| Crystal | Space group | Case | Theory | Remark | Result | experiment |
|---|---|---|---|---|---|---|
| CoPtO<sub>2</sub> | R-3m | gap: HSE06 | an index that was given by hand | with an index that was given by hand | best focus (BF) difference between two pitches on the photomask 6.6 nm; dense L/S contrast of the mask 97.0 %; thin-film refractive index (n) at λ = 193 nm 1.62; imaginary refractive index k of the film at 193 nm 1.54 | - |
| MgHBr | R-3m | - | r2SCAN+rVV10 | - | shear modulus 4 GPa; elastic modulus 11 GPa | - |
| ZrSnO<sub>3</sub>(11-20) surface | R3m | - | r2SCAN | - | valence band maximum below the vacuum level 4.86 eV | - |
| K2PtCl6-type Rb<sub>2</sub>TiCl<sub>6</sub> | - | - | an optimally tuned hybrid (PBE-based) | - | short-range HFX fraction α<sub>SR</sub> (tuned) 41.0 %; mean-square spread of the Wannier orbital chosen for optimal tuning 5.95 Å² | - |
| NaRhS<sub>2</sub>(10-14) surface | R-3m | - | r2SCAN | - | valence band maximum below the vacuum level 4.67 eV | - |
| Bi<sub>7</sub>Te<sub>10</sub>I | P3m1 | - | r2SCAN+rVV10 | - | E<sub>form</sub> -0.29 eV atom⁻¹ | - |
| Li2Zn3Ge3P4S4 | P-4 | - | HSE06 | - | volume per atom 20.1 Å³ per atom | - |
| MgSb<sub>2</sub> | I4<sub>1</sub>22 | temperature: 900, bands: hse06, carriers: electrons, doping: 19 | AMSET without the carriers' screening of phonons (r2SCAN's bands fitted to HSE06's, with spin-orbit coupling) | - | AMSET-calculated electron mobility μ<sub>e</sub> at 900 K 65 cm² V⁻¹ s⁻¹; electron drift mobility along the second-best axis at T = 900 K from AMSET 80 cm² V⁻¹ s⁻¹; fraction of electron scattering due to polar phonons in the pure crystal at 900 K 77 %; polar optical phonon scattering rate of electrons in the pure crystal at 900 K 67.7 per ps; μ<sub>e</sub> (n = 10¹⁹ cm⁻³, 900 K, AMSET) 57 cm² V⁻¹ s⁻¹; electrical conductivity at an electron concentration of 10¹⁹ cm⁻³ and 900 K (AMSET) 92 S/cm | - |
| ZnAl10O16 | R3m | - | Boltzmann equation in the hybrid HSE06 | - | relative weight of the Wigner coherence term in κ<sub>lat</sub> at 300 K (BTE with the HSE06 hybrid functional) 6.57 %; ratio of κ<sub>L</sub> along the most conductive direction to that along the least conductive at 300 K (Boltzmann transport, HSE06) 1.01; HSE06-BTE phonon thermal conductivity at 300 K, minimised over all directions 21.49 W m-1 K-1; mean frequency-normalised phonon linewidth at 300 K from HSE06 Boltzmann transport 0.81 %; directionally averaged HSE06 κ<sub>L</sub> at 300 K 21.59 W m-1 K-1 | - |
| GeSi<sub>7</sub> | P-43m | - | r2SCAN | - | crystallographic density D<sub>x</sub> 2.73 g/cc; formation energy ΔE<sub>cp</sub> relative to the most competing phases 4 meV/atom; cohesive energy (E<sub>coh</sub>) 4.57 eV atom⁻¹ | - |
| hexagonal La<sub>2</sub>O<sub>3</sub> | P-3m1 | - | HSE06 | - | calculated energy gap 5.28 eV | band gap 5.5 eV |
| Ni<sub>4</sub>BeSi(310) surface | C2/m | spin-paired calculation | r2SCAN | - | E<sub>vac</sub> − E<sub>F</sub> 5.09 eV | - |
| Cu<sub>3</sub>Pd<sub>2</sub>PtO<sub>6</sub> | Pmna | temperature: 300 | Boltzmann equation in r2SCAN | without scattering by spins | avg. lattice thermal conductivity (LTC) at 300 K with the r2SCAN meta-GGA 42.9 W m-1 K-1; lattice thermal conductivity along the least conductive direction at 300 K (BTE, r2SCAN) 29.63 W m-1 K-1; κ<sub>ph</sub> anisotropy ratio (max/min, 300 K, r2SCAN-BTE) 1.71 | - |
| Li<sub>4</sub>In<sub>3</sub>AlGe<sub>4</sub> | P-43m | carriers: holes | full matrix elements in PBEsol, on HSE06's bands | - | mobility of holes computed using the full matrix elements 320 cm² V⁻¹ s⁻¹ | - |
| MnScGaS<sub>4</sub> | Pnma | - | HSE06 | - | calculated energy gap 2.26 eV | - |
| Cs2Ni2(SeO4)3 | P213 | temperature: 300 | r2SCAN+U | without scattering by spins | r2SCAN+U Boltzmann-transport lattice thermal conductivity κ<sub>l</sub> along the highest-κ direction at 300 K 1.16 W m-1 K-1; directionally averaged isotopically pure lattice thermal conductivity κ<sub>lat</sub> at 300 K from the Boltzmann transport equation with r²SCAN+U 1.16 W m-1 K-1; r2SCAN+U phonon thermal conductivity in the a direction at 300 K from Boltzmann transport theory 1.16 W m-1 K-1; b-axis lattice thermal conductivity κ<sub>l</sub> at T = 300 K from Boltzmann transport theory at the r²SCAN+U level 1.16 W m-1 K-1; lattice thermal conductivity along the c axis at 300 K (BTE, r2SCAN+U) 1.16 W m-1 K-1 | - |
| AgSbO3 | F-43m | - | r2SCAN | - | bulk modulus K 150 GPa | - |
| orthorhombic AgInS<sub>2</sub> | - | temperature: 300 | Boltzmann equation in r2SCAN+rVV10 | - | orientation-averaged phonon thermal conductivity at 300 K from r²SCAN Boltzmann transport calculations 0.77 W m-1 K-1; lattice thermal conductivity along the least conductive direction at 300 K (BTE, r2SCAN) 0.74 W m-1 K-1; κ<sub>ph</sub> anisotropy ratio (max/min, 300 K, r2SCAN-BTE) 1.09; average phonon linewidth-to-frequency ratio at 300 K from the Boltzmann transport equation with r2SCAN 3.09 %; proportion of κ<sub>L</sub> due to wave-like phonon tunnelling at 300 K (Boltzmann equation, r2SCAN) 14.06 % | - |
| SrTiSiO5 | C2/c | - | the Bethe-Salpeter equation (on r2SCAN's bands) | - | S<sub>1</sub> exciton binding energy (BSE) 1.144 eV; energy offset ΔE of the lowest optically bright exciton from the lowest singlet state 0.000 meV; splitting between the lowest singlet and the first non-dark singlet 0.000 meV; total oscillator strength of the first bright excitonic transition 1.24 per nm³; oscillator strength f of the lowest-energy bright exciton, maximized over light polarization 3.7 per nm³; exciton singlet–triplet splitting 149.0 meV | - |
| Ge<sub>3</sub>Te<sub>2</sub>Se(01-13) surface | P3m1 | - | r2SCAN | - | γ<sub>surf</sub> 0.22 J/m² | - |
| MnBe<sub>2</sub> | Fd-3m | - | r2SCAN | - | maximum local magnetic moment 3.10 μB; saturation magnetization 0.00 T; magnitude of the spin polarisation of the Fermi-level density of states 0.00 %; min(E<sub>non</sub>-FM) − E<sub>FM</sub> -210 meV per magnetic atom | - |
| MgAlAsSe | R3m | temperature: 300 | r2SCAN+rVV10 | - | lattice contribution to the thermal conductivity at 300 K, maximized over direction (Boltzmann equation, r2SCAN functional) 30.67 W m-1 K-1; average LTC at 300 K excluding isotope scattering, from r2SCAN Boltzmann transport calculations 29.01 W m-1 K-1; four-phonon contribution to the total scattering rate of heat-carrying phonons at 300 K (BTE, r2SCAN) 15.4 %; thermal-conductivity-weighted median phonon mean free path at 300 K from r2SCAN BTE calculations 98.4 nm; κ<sub>ph</sub>,a (300 K, r2SCAN BTE) 30.67 W m-1 K-1; b-axis κ<sub>l</sub> at T = 300 K obtained by solving the BTE with the r²SCAN functional 30.67 W m-1 K-1 | - |
| CaCu<sub>2</sub>Ga | P6<sub>3</sub>/mmc | element: Ga | r2SCAN, harmonic | - | frequency of the lowest-lying optic mode at the Brillouin-zone centre (r²SCAN, imaginary taken as negative) 47 cm⁻¹; highest Γ-point phonon frequency without LO-TO splitting (r2SCAN) 238 cm⁻¹; lowest cell-doubling phonon frequency (r2SCAN, negative if imaginary) 29 cm⁻¹; frequency of the most unstable phonon mode from r2SCAN (negative, or 0 if all modes are stable) 0 cm⁻¹; upper limit of the r2SCAN phonon spectrum 263 cm⁻¹; average phonon frequency (r2SCAN) 148 cm⁻¹ | - |
| BaPb<sub>4</sub>Se<sub>5</sub> | I4/m | - | r2SCAN+rVV10 | - | crystallographic density D<sub>x</sub> 7.44 g/cc; formation energy ΔE<sub>cp</sub> relative to the most competing phases 12 meV/atom; cohesive energy (E<sub>coh</sub>) 3.82 eV atom⁻¹ | - |
| Ti<sub>3</sub>Be<sub>7</sub>Si<sub>2</sub> | C2 | - | r2SCAN | - | E<sub>form</sub> -0.36 eV atom⁻¹ | - |
| Mg4Al2Te7 | Cc | - | r2SCAN | - | shear modulus 14 GPa; elastic modulus 37 GPa | - |
| Sc<sub>2</sub>VMoC<sub>4</sub> | P6<sub>3</sub>/mmc | - | r2SCAN | - | Allen-Dynes logarithmic average frequency ω<sub>ln</sub> calculated with the r2SCAN functional 25.2 meV; intrinsic London penetration depth calculated with r²SCAN 74 nm; coherence length ξ of the defect-free superconductor calculated with the r2SCAN functional 29 nm; relative spread of the superconducting gap Δ<sub>k</sub> across the Fermi surface in r2SCAN 73 %; r2SCAN product λ⟨ω²⟩ of EPC constant and mean square phonon frequency 1393 meV² | - |
| Ti2Nb2Zn | I4/mmm | spin-orbit: if heavy | linear response in r2SCAN | - | λ 0.78 | - |
| SnICl | Pnma | - | r2SCAN, without spin-orbit coupling, at 300 K | - | electron density-of-states effective mass 1.78 m_0; density of states effective mass of holes m<sub>dh</sub> 5.47 m_0 | - |
| Y2MgAg6 | I4/mmm | - | r2SCAN | - | crystallographic density D<sub>x</sub> 7.77 g/cc; formation energy ΔE<sub>cp</sub> relative to the most competing phases 50 meV/atom; cohesive energy (E<sub>coh</sub>) 3.24 eV atom⁻¹; DOS at the Fermi level 0.37 per eV per atom | - |
| Y2Bi3Te | P4/nmm | (111) surface | r2SCAN+rVV10 | - | γ<sub>surf</sub> 0.66 J/m² | - |
| vigezzite (CaNb<sub>2</sub>O<sub>6</sub>) | - | (201) facet | r2SCAN | - | γ<sub>surf</sub> 0.83 J/m² | - |